CuAl2O4 (I4_1/amd, no. 141) was studied in r2SCAN+U (remark: without scattering by spins), where its BTE-calculated LTC along the a axis at room temperature using r2SCAN+U equals 5.99 W/mK, its r2SCAN+U phonon thermal conductivity in the b direction at room temperature from the Boltzmann transport equation equals 5.99 W/mK, its r²SCAN+U Boltzmann transport lattice thermal conductivity κ_lat along [001] at room temperature equals 6.78 W/mK, its r2SCAN+U Boltzmann-transport lattice thermal conductivity κl along the highest-κ direction at room temperature equals 6.78 W/mK and its κl,avg (300 K, isotopically pure, BTE, r²SCAN+U) equals 6.27 W/mK.
Within DFT (r2SCAN), Zr6AgIn (Pm-3, no. 200) is found to have a formation energy per atom of -0.15 eV/atom.
Within r2SCAN+rVV10, Mg2Ge3O8 (P4_332, no. 212) is found to have a shear modulus G of 62 GPa and an E of 164 GPa.
Sr2AuN (Cmcm, no. 63) was studied in r2SCAN, from the Fermi surface, where its average unscreened plasma frequency equals 0.84 eV.
Within hybrid DFT (HSE06), PdSeO4 (C2/c, no. 15) is found to have a calculated band gap of 3.30 eV.
Th4Ni2C5 (Pmmm, no. 47) was studied in DFT (r2SCAN), where its √⟨v_F²⟩ equals 2.93 10⁵ m/s, its intraband plasma frequency for a-axis polarisation equals 3.53 eV, its unscreened plasma frequency along b equals 3.82 eV and its plasma frequency along the c axis equals 2.28 eV.
Within Boltzmann equation in the hybrid HSE06, Zn2GeO4 (Imma) is found to have a wave-like tunneling fraction of κL at room temperature from the Boltzmann transport equation with HSE06 of 4.00 %, a κph anisotropy ratio (max/min, 300 K, HSE06-BTE) of 1.23, a HSE06-BTE phonon thermal conductivity at room temperature, minimised over all directions of 11.33 W/mK, a mean frequency-normalised phonon linewidth at room temperature from HSE06 Boltzmann transport of 2.10 %, an orientationally averaged κph at room temperature from the BTE with HSE06 force constants of 12.24 W/mK and a κl,avg (HSE06, T = 300 K, grain size 20 nm) of 3.99 W/mK.
InAlAs2 (R3m) was studied in hybrid DFT (HSE06), where its calculated minimum direct energy gap equals 1.33 eV, its mass density equals 4.74 g/cm3 and its decomposition energy ΔEd (compound minus competing phases) equals 27 meV per atom.
Within r2SCAN+rVV10, Sc3InS6 (R3, no. 146) is found to have an interband spacing to the next-higher band at the electron band edge of 0.82 eV, a minimum VB1–VB2 splitting over states near the VBM of 0.00 eV, a minimum eigenvalue of the hole effective-mass tensor of 0.52 m_e, an effective hole mass mh* along the direction of largest mass of 1.28 m_e, a depth of the highest opposite-spin valence state below the valence band maximum of 0.00 eV and an energy separation between the highest and second-highest valence bands at the VBM k-point of 0.08 eV.
Within DFT (r2SCAN), NdGeSi (Imma, no. 74) is found to have a shear modulus G of 24 GPa and an E of 66 GPa.
Within DFT (r2SCAN), BaMgF4 (Cmc2_1, no. 36) is found to have a total magnetic moment per atom of 0.00 μ_B/atom.
Co3Sn2 (Pnma, no. 62) (wavelength: 555, thickness: 200) was studied in DFT (PBEsol), where its yellowness (b*) equals 5, its metric chroma (C*) equals 5, its integrated solar absorptance A_sol of an optically flat surface equals 45 %, its luminous transmittance in daylight (200 nm film) equals 0.00 %, its hyperbolic window width ΔE equals 0.00 eV and its variation of reflectance R with polarisation at 555 nm equals 7 points.
Within r2SCAN+rVV10, the (0001) face of SrAl2Sb2O7 (R32, no. 155) is found to have a specific surface energy of 0.88 J/m2.
Within Boltzmann equation in PET-MAD, on a structure that the potential relaxed and DFT didn't, CaSi2O5 (Pbam, no. 55) (temperature: 300) is found to have an average κL at room temperature (MLIP, BTE) of 13.74 W/mK, a MLIP-BTE lattice thermal conductivity κL in the best-conducting direction at room temperature of 14.83 W/mK, a smallest principal value of the MLIP-based BTE lattice thermal conductivity tensor at room temperature of 12.08 W/mK, a κph anisotropy ratio (max/min, 300 K, MLFF + BTE) of 1.23, an average lattice thermal conductivity without isotope scattering at room temperature from the Boltzmann transport equation with a machine-learned interatomic potential of 13.88 W/mK and an average phonon linewidth as a percentage of frequency at room temperature from a BTE calculation with a machine learning potential (MLP) of 0.99 %.
C6O3N6 (P2_1, no. 4) was studied in r2SCAN+rVV10, where its atomic volume equals 12.5 A^3/atom.
Within linear response in PBEsol, ScMoSi (Pnma) is found to have an electron-phonon mass enhancement parameter λ of 0.26.
Zr5Se8 (Cm, no. 8) was studied in Meep, on r2SCAN+rVV10, where its ER of the wire-grid polarizer (WGP) at 193 nm equals 23.5 dB and its transmittance of the wire-grid polariser at a wavelength of 193 nm equals 29 %.
Within DFT (r2SCAN), Y4HfN5 (I4/m, no. 87) is found to have an incompressibility of 188 GPa.
Within DFT (r2SCAN), Mg3TeSe2 (Cmc21) is found to have an incompressibility of 45 GPa.
BaSr4Ti5O15 (P4/mmm, no. 123) was studied in hybrid DFT (HSE06), where its atomic volume equals 12.0 A^3/atom.
Within DFT (r2SCAN), ZrNb2Al4 (I4/mmm) is found to have a mass density of 5.21 g/cm3, a decomposition energy ΔEd (compound minus competing phases) of 22 meV per atom, a cohesive energy of the solid of 5.17 eV/atom and an electronic DOS g(EF) of 0.20 per eV per atom.
ordered PbTe0.5Se0.5 (R-3m, no. 166) was studied in DFT (r2SCAN), where its mass density equals 8.04 g/cm3, its decomposition energy ΔEd (compound minus competing phases) equals 9 meV per atom and its cohesive energy of the solid equals 3.19 eV/atom.
Within r2SCAN, with independent particles, Fe2Co5Si (Pbam) is found to have a k_film(248 nm) of 2.03 and a film n at 248 nm of 1.45.
AgMg3Se4 (I-42m, no. 121) was studied in r2SCAN+rVV10, for the best-conducting or the mean polarisation (remark: above a zero of ε1 at 1.23 eV that is too damped to count), where its first plasmon energy Ep (best-conducting or mean polarisation) equals 14.75 eV.
monoclinic Gd2Mo3O12 was studied in r2SCAN+U+rVV10 (remark: without LO-TO splitting), where its top zone-centre optical mode equals 930 cm⁻¹.
Within hybrid DFT (HSE06), MgAl2GeN4 (I-42m, no. 121) is found to have an a-axis lattice thermal conductivity at room temperature (BTE, HSE06) of 94.05 W/mK, a lattice thermal conductivity along the b axis at room temperature from the Boltzmann transport equation with HSE06 of 94.05 W/mK, a κL,c (300 K, BTE, HSE06) of 90.46 W/mK, a κ-weighted median phonon MFP (HSE06, BTE, 300 K) of 190.4 nm, a direction-averaged LTC in the isotopically pure limit at room temperature (phonon BTE at the HSE06 level) of 105.02 W/mK and a τ_4ph⁻¹/τ_tot⁻¹ for heat-carrying phonons at room temperature (HSE06, Boltzmann equation) of 1.5 %.
NdCuAg (C2/m) was studied in Meep, on r2SCAN, where its ER of the wire-grid polarizer (WGP) at 248 nm equals 17.4 dB and its transmittance of the wire-grid polariser at a wavelength of 248 nm equals 41 %.
Within r2SCAN+U, mullite-type Bi2Ga2Al2O9 is found to have an atomic volume of 12.6 A^3/atom.
YCuAs2 (P4/nmm, no. 129) was studied in anisotropic Eliashberg theory in PBEsol, where its superconducting transition temperature from anisotropic Eliashberg theory equals 2.7 K.
rynersonite (CaTa2O6) was studied in DFT (r2SCAN), where its κ_lat along the a axis at room temperature from the phonon Boltzmann equation in r2SCAN equals 4.26 W/mK, its lattice thermal conductivity along the b axis at room temperature (BTE, r2SCAN) equals 9.80 W/mK, its κph ∥ c (300 K, BTE, r2SCAN) equals 3.69 W/mK, its phonon mean free path at 50% cumulative lattice thermal conductivity at room temperature (BTE, r2SCAN) equals 24.0 nm, its direction-averaged phonon thermal conductivity of the isotopically pure crystal at room temperature from the Boltzmann transport equation with r2SCAN equals 5.97 W/mK and its four-phonon scattering fraction for heat-carrying modes at room temperature from the Boltzmann transport equation with r2SCAN equals 5.4 %.
wurtzite-stannite Cu2CdGeS4 (Pmn21) was studied in Boltzmann equation in r2SCAN, where its relative coherence contribution to the lattice thermal conductivity at room temperature (BTE, r2SCAN) equals 3.00 %, its ratio of κL in the most conductive direction to that in the least conductive at room temperature (Boltzmann transport, r²SCAN) equals 1.27, its minimum over directions of the lattice thermal conductivity κl at room temperature from r2SCAN Boltzmann transport equals 3.88 W/mK, its mean relative phonon linewidth at room temperature (BTE, r2SCAN) equals 2.70 % and its directionally averaged lattice contribution to the thermal conductivity at room temperature (DFT, r2SCAN) equals 4.52 W/mK.
The (110) face of Mn (Im-3m, no. 229) was studied in DFT (r2SCAN), where its specific surface energy equals 1.52 J/m2.